Calculations on HfV3N4 (Cmmm, no. 65) with DFT-PBE (remark: doubtful) yield a crystal density of 8.338 g/cm3, an avg. NN distance rNN of 2.105 angstrom, a length of lattice vector a of 5.980 angstrom, a b-axis length of 8.546 angstrom, a c of 3.019 angstrom and an average nearest-neighbor distance at the 6-coordinate V site of 2.114 angstrom.

With DFT-PBEsol, we obtain for AgVS2 (C2/m) a crystal density of 5.647 g/cm3, an avg. NN distance rNN of 2.342 angstrom, a length of lattice vector a of 5.423 angstrom, a b-axis length of 3.133 angstrom, a c of 7.924 angstrom and a lattice parameter β (conventional cell) of 103.2 °.

With DFT-PBEsol, we obtain for CaLi2 (Imma, no. 74) a crystal density of 1.097 g/cm3, an avg. NN distance rNN of 3.051 angstrom, a length of lattice vector a of 4.886 angstrom, a b-axis length of 7.798 angstrom, a c of 8.575 angstrom and an average nearest-neighbor distance at the 4-coordinate Li site of 2.894 angstrom.

Calculations on Ga4TeSe2S (P3m1) with PBE+D3(BJ) yield a crystal density of 4.970 g/cm3, an avg. NN distance rNN of 2.465 angstrom, a length of lattice vector a of 3.811 angstrom, a c of 31.69 angstrom and an average nearest-neighbor distance at the 4-coordinate Ga site of 2.485 angstrom.